Calculations on U2OsC2 (space group I4/mmm) with DFT-r2SCAN yield a Fermi-level density of states of 0.41 per eV per atom.
Calculations on Y6SbTe2Se3 (space group C2/m) with r²SCAN+rVV10 yield a Fermi-level density of states of 0.39 per eV per atom.
With r²SCAN+rVV10, we obtain for Y4BiAs3 (space group P6_3/mmc) a Fermi-level density of states of 0.20 per eV per atom.
With r²SCAN+rVV10, we obtain for Rb2K3BaBr6 (space group C2/m) a Fermi-level density of states of 0.27 per eV per atom.
Calculations on CaMg3Zn4 (space group Pmma) with DFT-r2SCAN yield a Fermi-level density of states of 0.41 per eV per atom.
With DFT-r2SCAN, we obtain for Ga2Al (space group P4/mmm) a Fermi-level density of states of 0.41 per eV per atom.
With DFT-r2SCAN, we obtain for La2Rh2Sb (space group Immm) a Fermi-level density of states of 0.45 per eV per atom.
Calculations on PaH2Te (space group Pmmn) with DFT-r2SCAN yield a Fermi-level density of states of 0.088 per eV per atom.